DFT results

Task: estimate the r2SCAN+rVV10 result for wz-GaN:Zn,Mo with 37.5% Zn and 12.5% Mo as percentages of all cation sites (zero stress, one Ga$_{24}$Zn$_{18}$Mo$_{6}$N$_{48}$ SQS supercell, coherent switching path through the planar layered-hexagonal structure) (remark: not checked against measurements; a structure wasn't relaxed in its final electronic state; a structure has almost no gap, so the k-mesh may be too coarse; the saddle didn't fully converge; an electronic state is unsure).
Answer: switching barrier 216.4 meV per formula unit

Task: estimate the PBEsol result for cation-codoped polar orthorhombic Hf$_{0.5}$Zr$_{0.5}$O$_{2}$ containing Ga (3.12% of cation sites) and P (3.12% of cation sites) (zero stress, single Hf$_{15}$Zr$_{15}$GaPO$_{64}$ SQS, lowest-energy unconstrained switching path found, 32 f.u. reversed) (remark: not checked against measurements).
Answer: switching barrier 17.0 meV per formula unit

Q: What does r2SCAN give for wz-ZnO with Sc and compensating vacancies on 8.33% and 4.17% of the cation lattice sites, respectively (zero stress, one Zn$_{42}$Sc$_{4}$O$_{48}$ SQS supercell, coherent switching path through the planar layered-hexagonal structure) (remark: not checked against measurements)?
A: The switching barrier is 63.8 meV per formula unit and the energy of the reversed state relative to the start, with the dopants left in place is -4.5 meV per formula unit.

Q: What does HSE06 on r2SCAN+rVV10 geometries give for strontium-doped ZrO$_{2}$ in the polar Pca2_1 phase, Sr on 6.25% of cation sites with compensating V_O on 3.12% of O sites ((111) thin film, 0% epitaxial strain, one Zr$_{30}$Sr$_{2}$O$_{62}$ SQS supercell, lowest unconstrained path found for ferroelectric switching of 32 f.u.) (remark: not checked against measurements)?
A: The switching barrier is 34.6 meV per formula unit.

Q: What does LDA give for cation-codoped polar orthorhombic HfO$_{2}$ containing Al (6.25% of cation sites) and Nb (6.25% of cation sites) ((001) thin film, 0% epitaxial strain, one Hf$_{28}$Al$_{2}$Nb$_{2}$O$_{64}$ SQS supercell, lowest unconstrained path found for ferroelectric switching of 32 f.u.) (remark: not checked against measurements)?
A: The switching barrier is 45.0 meV per formula unit.

Task: estimate the LDA result for wurtzite ZnS with 50% Cd on the cation sublattice (zero stress, one Zn$_{24}$Cd$_{24}$S$_{48}$ SQS supercell, coherent switching path through the planar layered-hexagonal structure) (remark: not checked against measurements).
Answer: switching barrier 271.1 meV per formula unit, energy of the reversed state relative to the start, with the dopants left in place 0.2 meV per formula unit and spontaneous polarization (half the charge switched along c) 60.2 μC/cm²

Q: What does r2SCAN+rVV10 give for vacancy-compensated, anion-doped Pca2₁ Hf$_{0.5}$Zr$_{0.5}$O$_{2}$ with N on 3.12% of anion sites and 1.56% of O sites empty ((001) film, 0% biaxial strain, Hf$_{16}$Zr$_{16}$O$_{61}$N$_{2}$ SQS cell, homogeneous polarization switching with polar and spacer layers interchanged) (remark: not checked against measurements)?
A: The switching barrier is 65.7 meV per formula unit, the energy of the reversed state relative to the start, with the dopants left in place is 33.6 meV per formula unit and the spontaneous polarization (half the charge switched along c) is 51.6 μC/cm².

Q: What does PBEsol give for gadolinium-doped HfO$_{2}$ in the polar Pca2_1 phase, Gd on 6.25% of cation sites with compensating V_O on 1.56% of O sites ((001) thin film, +1% epitaxial strain, one Hf$_{30}$Gd$_{2}$O$_{63}$ SQS supercell, lowest unconstrained path found for ferroelectric switching of 32 f.u.) (remark: not checked against measurements; the path passes a structure below both polar states)?
A: The switching barrier is 19.8 meV per formula unit.

Task: estimate the r2SCAN result for wz-AlN:Ca,Ti with 16.7% Ca and 16.7% Ti as percentages of all cation sites ((0001) thin film, 0% epitaxial strain, one Al$_{32}$Ca$_{8}$Ti$_{8}$N$_{48}$ SQS supercell, lowest unconstrained path found for ferroelectric switching of 48 f.u.) (remark: not checked against measurements).
Answer: switching barrier 49.9 meV per formula unit

Q: What does r2SCAN+rVV10 give for scandium-doped HfO$_{2}$ in the polar Pca2_1 phase, Sc on 6.25% of cation sites with compensating V_O on 1.56% of O sites (uniform cation-plane-crossing switching path through Pbcm (oxygen crosses), (111) film, ε$_{biax}$ = 0%, one quasirandom Hf$_{30}$Sc$_{2}$O$_{63}$ cell) (remark: not checked against measurements)?
A: The switching barrier is 168.4 meV per formula unit, the energy of the reversed state relative to the start, with the dopants left in place is 1.8 meV per formula unit, the spontaneous polarization (half the charge switched along c) is 67.5 μC/cm² and the spontaneous polarization (normal to the film) is 39.3 μC/cm².

Task: estimate the r2SCAN result for zinc-doped Hf$_{0.5}$Zr$_{0.5}$O$_{2}$ in the polar Pca2_1 phase, Zn on 3.12% of cation sites with compensating V_O on 1.56% of O sites (uniform switching through the tetragonal structure, (111) film, ε$_{biax}$ = +2%, one quasirandom Zr$_{16}$Hf$_{15}$ZnO$_{63}$ cell) (remark: not checked against measurements; the tetragonal structure is distorted).
Answer: switching barrier 30.6 meV per formula unit, energy of the reversed state relative to the start, with the dopants left in place 5.6 meV per formula unit and spontaneous polarization (half the charge switched along c) 41.2 μC/cm²

Q: What does r2SCAN give for wurtzite AlN with Sr on 4.17% of the cation sites and Ge on 4.17% of the cation sites (stress-free, one quasi-random Al44Sr2Ge2N48 cell, uniform polarization reversal through the layered hexagonal structure) (remark: not checked against measurements)?
A: The switching barrier is 292.2 meV per formula unit, the energy of the reversed state relative to the start, with the dopants left in place is 5.1 meV per formula unit and the spontaneous polarization (half the charge switched along c) is 132.0 μC/cm².

Q: What does LDA give for cation-codoped polar orthorhombic Hf$_{0.5}$Zr$_{0.5}$O$_{2}$ containing La (12.5% of cation sites) and W (6.25% of cation sites) (stress-free, one Hf$_{13}$Zr$_{13}$La$_{4}$W$_{2}$O$_{64}$ SQS, homogeneous ferroelectric reversal, oxygen shifting across the cation planes via the Pbcm phase) (remark: not checked against measurements)?
A: The switching barrier is 149.2 meV per formula unit, the energy of the reversed state relative to the start, with the dopants left in place is 0.7 meV per formula unit and the spontaneous polarization (half the charge switched along c) is 74.6 μC/cm².

Q: What does HSE06 on r2SCAN+rVV10 geometries give for polar orthorhombic (Pca21) Hf0.5Zr0.5O2 with Ba on 6.25% of the cation sites and Ta on 12.5% of the cation sites (stress-free, one quasi-random Hf13Zr13Ta4Ba2O64 cell, uniform polarization reversal with oxygen crossing the cation planes, through Pbcm) (remark: not checked against measurements)?
A: The switching barrier is 108.5 meV per formula unit.

Q: What does HSE06 on r2SCAN+rVV10 geometries give for magnesium-doped HfO$_{2}$ in the polar Pca2_1 phase, Mg on 3.12% of cation sites with compensating V_O on 1.56% of O sites ((001) thin film, +2% epitaxial strain, one Hf$_{31}$MgO$_{63}$ SQS supercell, lowest unconstrained path found for ferroelectric switching of 32 f.u.) (remark: not checked against measurements; the path passes a structure below both polar states; its saddle is one of uniform reversal)?
A: The switching barrier is 13.5 meV per formula unit.

Q: What does PBEsol give for polar orthorhombic (Pca21) ZrO2 ((101) film at -3% biaxial strain, uniform polarization reversal with the polar and spacer layers swapping roles) (remark: not checked against measurements)?
A: The switching barrier is 26.6 meV per formula unit and the spontaneous polarization (half the charge switched along c) is 61.2 μC/cm².

Q: What does r2SCAN give for cation-codoped polar orthorhombic Hf$_{0.5}$Zr$_{0.5}$O$_{2}$ containing Y (3.12% of cation sites) and P (3.12% of cation sites) (zero stress, single Hf$_{15}$Zr$_{15}$YPO$_{64}$ SQS, lowest-energy unconstrained switching path found, 32 f.u. reversed) (remark: not checked against measurements; its saddle is one of uniform reversal)?
A: The switching barrier is 26.6 meV per formula unit.

Q: What does HSE06 on r2SCAN+rVV10 geometries give for cation-codoped polar orthorhombic HfO$_{2}$ containing Ba (6.25% of cation sites) and W (6.25% of cation sites) (zero stress, single Hf$_{28}$Ba$_{2}$W$_{2}$O$_{64}$ SQS cell, homogeneous polarization switching with polar and spacer layers interchanged) (remark: not checked against measurements; may be too low, as this method's own top may lie elsewhere; another path to the same state is lower)?
A: The switching barrier is 13.7 meV per formula unit.

Q: What does PBEsol give for wz-AlN:Li,Si with 2.08% Li and 4.17% Si as percentages of all cation sites (zero stress, one Al$_{45}$Si$_{2}$LiN$_{48}$ SQS supercell, coherent switching path through the planar layered-hexagonal structure) (remark: not checked against measurements)?
A: The switching barrier is 190.0 meV per formula unit, the energy of the reversed state relative to the start, with the dopants left in place is -0.4 meV per formula unit and the spontaneous polarization (half the charge switched along c) is 134.1 μC/cm².

Q: What does r2SCAN+rVV10 give for Pca21-phase HfO$_{2}$ doped with 6.25% Al and 6.25% Gd (cation-site basis) and containing 3.12% compensating O vacancies (O-site basis) (zero stress, single Hf$_{28}$Al$_{2}$Gd$_{2}$O$_{62}$ SQS cell, homogeneous polarization switching with polar and spacer layers interchanged) (remark: not checked against measurements; the polar phase is strongly distorted)?
A: The switching barrier is 36.5 meV per formula unit, the energy of the reversed state relative to the start, with the dopants left in place is 28.5 meV per formula unit and the spontaneous polarization (half the charge switched along c) is 33.1 μC/cm².

Q: What does HSE06 on r2SCAN+rVV10 geometries give for zinc-doped ZrO$_{2}$ in the polar Pca2_1 phase, Zn on 3.12% of cation sites with compensating V_O on 1.56% of O sites ((111) film, 0% biaxial strain, Zr$_{31}$ZnO$_{63}$ SQS cell, homogeneous polarization switching with polar and spacer layers interchanged) (remark: not checked against measurements)?
A: The switching barrier is 38.0 meV per formula unit.

Q: What does r2SCAN give for lanthanum-doped ZrO$_{2}$ in the polar Pca2_1 phase, La on 6.25% of cation sites with compensating V_O on 1.56% of O sites (uniform cation-plane-crossing switching path through Pbcm (oxygen crosses), (111) film, ε$_{biax}$ = -3%, one quasirandom Zr$_{30}$La$_{2}$O$_{63}$ cell) (remark: not checked against measurements)?
A: The switching barrier is 113.9 meV per formula unit, the energy of the reversed state relative to the start, with the dopants left in place is 17.1 meV per formula unit and the spontaneous polarization (half the charge switched along c) is 65.0 μC/cm².

Task: estimate the LDA result for wurtzite GaN with Li on 12.5% of the cation sites and P on 12.5% of the cation sites (stress-free, one quasi-random Ga36Li6P6N48 cell, lowest unconstrained path found for polarization reversal in 48 formula units) (remark: not checked against measurements).
Answer: switching barrier 89.6 meV per formula unit

Q: What does r2SCAN+rVV10 give for polar orthorhombic (Pca21) ZrO2 with Lu on 6.25% of the cation sites and compensating vacancies on 1.56% of the O sites ((001) film at 0% biaxial strain, one quasi-random Zr30Lu2O63 cell, uniform polarization reversal through the tetragonal structure) (remark: not checked against measurements)?
A: The switching barrier is 31.6 meV per formula unit, the energy of the reversed state relative to the start, with the dopants left in place is 8.9 meV per formula unit and the spontaneous polarization (half the charge switched along c) is 48.9 μC/cm².